Within PBEsol, ML SnS (SnS structure) (at +2% strain along the zigzag axis with the other axis held, in a form that is relaxed from a start with the two planes slid opposite ways, and the metals close together between the chalcogens, on the polar form's lattice) (remark: not checked against measurements) is found to have a total energy with respect to the polar structure of 447.69 meV per 4-atom cell.